Computed values

crystal & space group & method & result \\
\hline
CaNi2(P2O7)2 & P1 & r2SCAN+U & hole mass 15° off [11−1] 6.6 m_0; hole mass 18° off [1−1−1] 14 m_0; hole mass 4° off [1−11] 29 m_0 \\
DyNi2Si2 & No. 139 & DFT-r2SCAN & unscreened Drude plasma energy 5.11 eV; unscreened plasma energy (minimum over polarisation directions) 4.61 eV; position of the lowest plasmon resonance 17.04 eV; plasmonic figure of merit −ε′/ε″ at 633 nm 0.16; solar absorptivity of the opaque material 42 %; daylight transmittance of a 10 nm film 43 % \\
VO(SeO4) & No. 15 & DFT-r2SCAN & G 55.9 GPa; modulus of elasticity 135 GPa; negative ratio of transverse to axial strain 0.21; crystallographic density Dx 4.01 g/cm^3; K 57.0 GPa; elastic anisotropy index Aᵁ 2.7 \\
La2Ga2Si & No. 12 & DFT-r2SCAN & E_form -0.76 eV/atom \\
Ba2Pd4GaSb3 & P-4m2 & DFT-r2SCAN & dNN(Pd–Ga) 2.67 Å; dNN(Pd–Sb) 2.67 Å; dNN(Ba–Pd) 3.56 Å \\
Ti3O & P312 & DFT-r2SCAN & ħω_p 1.50 eV; root mean square (RMS) electron velocity on the Fermi surface 1.44 ×10⁵ m/s; product of electrical resistivity ρ and carrier mean free path λ 36.3 ×10⁻¹⁶ Ω m²; minimum plasma energy ħω_p 1.23 eV; maximum plasma frequency 1.94 eV; ρ × λ (best axis) 26.2 ×10⁻¹⁶ Ω m² \\
W2IrB2 & No. 71 & DFT-r2SCAN & ε″ (interband, 0.5 eV) 51; ε″ (interband, 0.75 eV) 45; ε″ (interband, 1 eV) 45; ε″ (interband, 1.25 eV) 35; ε″ (interband, 1.5 eV) 35; ε″ (interband, 2 eV) 29 \\
YAg2Zn4 & No. 139 & DFT-r2SCAN & ħω_p 5.16 eV; root mean square (RMS) electron velocity on the Fermi surface 7.49 ×10⁵ m/s; product of electrical resistivity ρ and carrier mean free path λ 14.4 ×10⁻¹⁶ Ω m²; minimum plasma energy ħω_p 4.93 eV; maximum plasma frequency 5.59 eV; ρ × λ (best axis) 12.1 ×10⁻¹⁶ Ω m² \\